DFT results

[r2SCAN+rVV10//rev-vdW-DF2] reaction Ti(CH3)2Cp2* → Ti(CH3)Cp2* + CH3* on Si-terminated C54-TiSi2(111) precovered with 8.8 Cl per nm², 1.82 nm² cell (remark: the same calculation in rev-vdW-DF2 missed its lab check on clean surfaces' barriers; the barrier may be far too high, as the path may not begin at the reactant's lowest pose; the surface itself rearranges; counts from the reactant's rearranged layer; the top may be too high, as its layer is in a higher form than the reactant's; may include a further rebuilding of the surface; any barrier to entering the layer is left out; no saddle, and the path may rise further): maximum energy along the proposed reaction path, relative to the gas-phase reactant = -0.02 eV
[RPBE//rev-vdW-DF2] Al(C2H5)3* → Al(C2H5)2* + C2H5* on Ta-precovered, Al-terminated Al3Ta(110) (17.9 Ta/nm²), 1.4 nm² cell (remark: no saddle, as the path falls straight to the products; the top lies below the separated reactants or products): maximum energy along the proposed reaction path, relative to the gas-phase reactant = -1.63 eV
[optB88-vdW//rev-vdW-DF2] reaction Rh(acac)(cod)* → Rh(cod)* + acac* on Rh(211) precovered with 5.6 Al per nm², 1.78 nm² cell, acac: acetylacetonate, cod: 1,5-cyclooctadiene (remark: the same calculation in rev-vdW-DF2 missed its lab check on clean surfaces' barriers; no saddle was found on the path): maximum energy along the proposed reaction path, relative to the gas-phase reactant = -3.39 eV
[r2SCAN+rVV10//rev-vdW-DF2] Zn(C2H5)2(a) → Zn(C2H5)(a) + C2H5(a) on chlorine-precovered ruthenium (0001) at 5.9 Cl nm⁻², 1.02 nm² cell (remark: the same calculation in rev-vdW-DF2 missed its lab check on clean surfaces' barriers; no saddle was found on the path): maximum energy along the proposed reaction path, relative to the gas-phase reactant = -1.33 eV
[RPBE//rev-vdW-DF2] elementary step Al(C2H5)3* ⟶ Al(C2H5)2* + C2H5* on RuAl(100) (Al termination) precovered with 1.9 PF3/nm², 1.07 nm² cell (remark: no saddle, and the path may rise further): maximum energy along the proposed reaction path, relative to the gas-phase reactant = 0.24 eV
[rev-vdW-DF2] Si3H8* → SiH3SiH2* + SiH3* on I-precovered, Si-terminated Mo3Si(110) (5.9 I/nm²), 1.35 nm² cell (remark: this method missed its lab check on clean surfaces' barriers; the layer rearranges into a higher form than its reference, and a lower one may exist; no saddle, and the path may rise further): maximum energy along the proposed reaction path, relative to the gas-phase reactant = 1.19 eV